Compound  Symmetry  Method  Result
Na₂Sn(SO₄)₂  R-3m, #166  r²SCAN  electron polaron level depth (E_CBM − ε_pol) 2.57 eV; electron self-trapping energy 1.09 eV
Sc₃GaO₆  R-3, #148  r²SCAN  electron polaron level depth (E_CBM − ε_pol) 0.78 eV; electron self-trapping energy 0.24 eV
rankinite (tricalcium disilicate)  -  r²SCAN  electron polaron level depth (E_CBM − ε_pol) 2.19 eV; electron self-trapping energy 0.07 eV
Ti6O11(OH)2  C2/m  r²SCAN  electron polaron level depth (E_CBM − ε_pol) 0.88 eV; electron self-trapping energy 0.36 eV; Ti-centered electron polaron level depth 0.88 eV
BaZn₂(BO₃)₂  P2₁2₁2₁, #19  r²SCAN  electron polaron level depth (E_CBM − ε_pol) 2.70 eV; electron self-trapping energy 0.33 eV
Bi₂(SeO₃)₂(SeO₄)  C2/c, #15  r²SCAN  electron polaron level depth (E_CBM − ε_pol) 3.89 eV; electron self-trapping energy 1.80 eV; self-trapping energy E_ST of an electron polaron on a metal or metalloid atom 0.00 eV
RbNaTiO3  C2/c  r²SCAN  electron polaron level depth (E_CBM − ε_pol) 1.63 eV; electron self-trapping energy 0.62 eV; Ti-centered electron polaron level depth 1.63 eV
dolomite-type SrSn(BO3)2  R-3  r²SCAN  electron polaron level depth (E_CBM − ε_pol) 2.38 eV; electron self-trapping energy 0.65 eV; self-trapping energy E_ST of an electron polaron on a metal or metalloid atom 0.65 eV